Computed values

According to DFT (r2SCAN), Zr<sub>6</sub>CoAs<sub>2</sub> [P-62m] has a plasma energy in r2SCAN of 3.25 eV, a resistivity at 300 K of a square wire 8 nm wide in r2SCAN of 35.9 μΩ cm, a phonon-limited resistivity at 77 K by Ziman's formula in r2SCAN of 10.00 μΩ cm, a rise of the phonon-limited resistivity with temperature at 300 K in r2SCAN of 0.359 % per K, a Drude lifetime of the electrons at 300 K in r2SCAN of 7.5 fs and a ratio of the highest to the lowest resistivity by direction in r2SCAN of 3.83.
At the DFT (r2SCAN) level, CeRh [Cmcm] shows a plasma energy in r2SCAN of 3.57 eV, a resistivity at 300 K of a square wire 8 nm wide in r2SCAN of 33.4 μΩ cm, a phonon-limited resistivity at 77 K by Ziman's formula in r2SCAN of 5.36 μΩ cm, a rise of the phonon-limited resistivity with temperature at 300 K in r2SCAN of 0.34 % per K, a Drude lifetime of the electrons at 300 K in r2SCAN of 15.3 fs and a ratio of the highest to the lowest resistivity by direction of 1.38.
At the DFT (r2SCAN) level, SrNiGe3 [I4mm] shows a plasma energy in r2SCAN of 4.82 eV, a resistivity at 300 K of a square wire 8 nm wide in r2SCAN of 33.4 μΩ cm, a phonon-limited resistivity at 77 K by Ziman's formula of 3.26 μΩ cm, a rise of the phonon-limited resistivity with temperature at 300 K in r2SCAN of 0.36 % per K, a Drude lifetime of the electrons at 300 K in r2SCAN of 10.5 fs and a ratio of the highest to the lowest resistivity by direction in r2SCAN of 1.55.
At the DFT (r2SCAN) level, 1T-NiTe2 [P-3m1] shows a plasma energy in r2SCAN of 4.68 eV, a resistivity at 300 K of a square wire 8 nm wide in r2SCAN of 42.8 μΩ cm, a phonon-limited resistivity at 77 K by Ziman's formula in r2SCAN of 5.22 μΩ cm, a rise of the phonon-limited resistivity with temperature at 300 K in r2SCAN of 0.35 % per K, a Drude lifetime of the electrons at 300 K in r2SCAN of 8.6 fs and a ratio of the highest to the lowest resistivity by direction of 1.08.
According to DFT (r2SCAN), B19 WIr [Pmma] has a plasma energy in r2SCAN of 6.69 eV, a resistivity at 300 K of a square wire 8 nm wide in r2SCAN of 18.3 μΩ cm, a phonon-limited resistivity at 77 K by Ziman's formula in r2SCAN of 1.81 μΩ cm, a rise of the phonon-limited resistivity with temperature at 300 K in r2SCAN of 0.36 % per K, a Drude lifetime of the electrons at 300 K in r2SCAN of 9.3 fs and a ratio of the highest to the lowest resistivity by direction of 1.01.
According to DFT (r2SCAN), ThPtAl [P-62m] has a plasma energy in r2SCAN of 2.72 eV, a resistivity at 300 K of a square wire 8 nm wide in r2SCAN of 47.1 μΩ cm, a phonon-limited resistivity at 77 K by Ziman's formula in r2SCAN of 7.81 μΩ cm, a rise of the phonon-limited resistivity with temperature at 300 K in r2SCAN of 0.35 % per K, a Drude lifetime of the electrons at 300 K in r2SCAN of 17.3 fs and a ratio of the highest to the lowest resistivity by direction in r2SCAN of 1.89.
According to DFT (r2SCAN), Hf<sub>2</sub>PdSb<sub>3</sub> [P-4m2] has a plasma energy in r2SCAN of 3.95 eV, a resistivity at 300 K of a square wire 8 nm wide in r2SCAN of 50.6 μΩ cm, a phonon-limited resistivity at 77 K by Ziman's formula in r2SCAN of 8.52 μΩ cm, a rise of the phonon-limited resistivity with temperature at 300 K in r2SCAN of 0.35 % per K, a Drude lifetime of the electrons at 300 K in r2SCAN of 7.3 fs and a ratio of the highest to the lowest resistivity by direction in r2SCAN of 7.91.
According to DFT (r2SCAN), rock-salt ScSb [Fm-3m] has a plasma energy in r2SCAN of 2.63 eV, a resistivity at 300 K of a square wire 8 nm wide in r2SCAN of 62.7 μΩ cm, a phonon-limited resistivity at 77 K by Ziman's formula in r2SCAN of 2.23 μΩ cm, a rise of the phonon-limited resistivity with temperature at 300 K in r2SCAN of 0.37 % per K, a Drude lifetime of the electrons at 300 K in r2SCAN of 42.0 fs and a ratio of the highest to the lowest resistivity by direction in r2SCAN of 1.